Simulation summary

According to DFT-r2SCAN, a hexagonal GaNiMn(0001) slab (slab: large) has an adsorption energy of O by r2SCAN of -0.753 eV. At the DFT-r2SCAN level, a Th6Mn23-type Fe₂₃Y₆(100) slab (Fm-3m) shows an adsorption energy of O by r2SCAN of -3.143 eV. At the DFT-r2SCAN level, the (102) surface of UCoAs2 (P4/nmm) shows an adsorption energy of O by r2SCAN of -2.39 eV, an adsorption energy of C by r2SCAN of 2.95 eV and an adsorption energy of C less that of O by r2SCAN of 5.34 eV. At the DFT-r2SCAN level, a HoNaTe₂(10-14) slab (R-3m) shows an adsorption energy of O by r2SCAN of 0.714 eV, an adsorption energy of OOH by r2SCAN of 3.52 eV and an adsorption energy of O less that of OOH by r2SCAN of -2.81 eV.